First-principles data

Within transition-state theory on r²SCAN+rVV10, the reaction [CO2]H* + RuO4 → [CO2]ORuO2(OH)* at a full inhibitor layer of HCOOH (bound by HCOOH + OH* → CHO2* + H2O; 4.1 per nm²) on amorphous SiO2 film surface with an areal OH density of 4.1/nm² (A = 1.45 nm², P = 10 Pa) (remark: not checked against measurements; an unconfirmed saddle; one patch of a glass that a learned potential made; the slab has a lower form; with estimated vibrations) is found to have an activation energy for reaction out of the adsorbed state from the Arrhenius equation at 250 °C of 0.70 eV, a base-10 logarithm of the Arrhenius A factor for reaction from the adsorbed precursor state in s⁻¹ at 250 °C of 11.1, a log10[k(250 °C)/s⁻¹] for the adsorbed precursor state reacting of 4.3, a log10 of the reverse rate constant in s⁻¹ at 250 °C of -11.5 and a log10 γ (γ = reaction probability per collision) at 250 °C of -5.2.
Within transition-state theory on r²SCAN+rVV10, the reaction O-H* + MoCl5 → O-MoCl4* + HCl on β-Si3N4(0001) with 6.0 OH and 6.0 NH per nm² (1.50 nm² cell, gas at 10 Pa) (remark: this method missed its lab check on sticking probabilities; a higher saddle may lie on the way; includes a surface proton's move; the slab has a lower form) is found to have an activation energy for reaction out of the adsorbed state from the Arrhenius equation at 250 °C of 1.55 eV, a base-10 logarithm of the Arrhenius A factor for reaction from the adsorbed precursor state in s⁻¹ at 250 °C of 13.2 and a log10[k(250 °C)/s⁻¹] for the adsorbed precursor state reacting of -1.7.
The reaction O-H* + GaCl3 → O-GaCl2* + HCl at a full inhibitor layer of (dimethylamino)trimethylsilane (bound by SiMe3(NMe2) + H* → SiC3H9* + C2H7N; 2.7 per nm²), less one molecule per cell, on amorphous Al2O3 film surface with an areal OH density of 7.2/nm² (A = 1.11 nm², P = 10 Pa) was studied in transition-state theory on r²SCAN+rVV10 (remark: not checked against measurements; from a constrained structure, not a true saddle; one patch of a glass that a learned potential made; the slab has a lower form; the true top may be higher; with estimated vibrations), where its activation energy for reaction out of the adsorbed state from the Arrhenius equation at 250 °C equals 1.23 eV, its base-10 logarithm of the Arrhenius A factor for reaction from the adsorbed precursor state in s⁻¹ at 250 °C equals 13.1, its log10[k(250 °C)/s⁻¹] for the adsorbed precursor state reacting equals 1.2 and its log10 γ (γ = reaction probability per collision) at 250 °C equals 0.0.
Within transition-state theory on optB88-vdW//r²SCAN+rVV10, the reaction Ru(tmm)(CO)3 → C7H5O3Ru* + H* (by C-H scission; Ru(tmm)(CO)3 = tricarbonyl(trimethylenemethane)ruthenium) at a full inhibitor layer of C6H6 (bound by C6H6 → C6H6*; 2.5 per nm²) on clean Ru(0001) (A = 1.57 nm², P = 10 Pa) (remark: not checked against measurements; an inhibitor lifts off the surface, over an unknown barrier; from a constrained structure, not a true saddle; includes a rearrangement of the surface; the inhibitors move aside, over an unknown barrier; the top may be a constrained point on the way into the layer; with estimated vibrations) is found to have an activation energy for reaction out of the adsorbed state from the Arrhenius equation at 250 °C of 0.91 eV, a log10[k(250 °C)/s⁻¹] for the adsorbed precursor state reacting of 3.3, a log10 of the reverse rate constant in s⁻¹ at 250 °C of -10.3 and a log10 γ (γ = reaction probability per collision) at 250 °C of -9.4.
Within transition-state theory on optB88-vdW//r²SCAN+rVV10, the reaction Hf(NMe2)4 → C8H23HfN4* + H* (by C-H scission; Hf(NMe2)4 = tetrakis(dimethylamido)hafnium) at a full inhibitor layer of thiophene (bound by thiophene → C4H4S*; 2.7 per nm²) on clean W(110) (A = 1.48 nm², P = 10 Pa) (remark: not checked against measurements; with estimated vibrations) is found to have an activation energy for reaction out of the adsorbed state from the Arrhenius equation at 250 °C of 0.90 eV, a log10[k(250 °C)/s⁻¹] for the adsorbed precursor state reacting of -0.1, a log10 of the reverse rate constant in s⁻¹ at 250 °C of 8.9 and a log10 γ (γ = reaction probability per collision) at 250 °C of -9.4.
Within transition-state theory on r²SCAN+rVV10, the reaction [C4H9S]* + HfCp2Cl2 → Cl* + [C4H9S]Hf(C5H5)2Cl (HfCp2Cl2 = dichlorobis(cyclopentadienyl)hafnium) at a full inhibitor layer of butanethiol (bound by BuSH → C4H9S* + ½ H2; 6.1 per nm²) on bare Cu(111) (1.48 nm² cell, gas at 10 Pa) (remark: not checked against measurements; a structure isn't fully relaxed; an inhibitor lifts off the surface, over an unknown barrier; from a constrained structure, not a true saddle; its electronic state is in doubt; with estimated vibrations) is found to have an activation energy for reaction out of the adsorbed state from the Arrhenius equation at 250 °C of 3.13 eV, a base-10 logarithm of the Arrhenius A factor for reaction from the adsorbed precursor state in s⁻¹ at 250 °C of 12.6, a log10[k(250 °C)/s⁻¹] for the adsorbed precursor state reacting of -17.5 and a log10 γ (γ = reaction probability per collision) at 250 °C of -31.9.
The reaction toluidine → toluidine* (which only swaps a proton with the surface; toluidine = p-toluidine) on amorphous HfO2 film surface with an areal OH density of 6.7/nm² (A = 1.19 nm², P = 10 Pa) was studied in transition-state theory on r²SCAN+rVV10 (remark: this method missed its lab check on sticking probabilities; one patch of a glass that a learned potential made; the step only swaps a proton, and leaves the molecule whole), where its activation energy for reaction out of the adsorbed state from the Arrhenius equation at 250 °C equals 1.15 eV, its base-10 logarithm of the Arrhenius A factor for reaction from the adsorbed precursor state in s⁻¹ at 250 °C equals 13.1, its log10[k(250 °C)/s⁻¹] for the adsorbed precursor state reacting equals 2.0 and its log10 of the forward turnover frequency in s⁻¹ at 250 °C, neglecting the reverse reaction equals 1.2.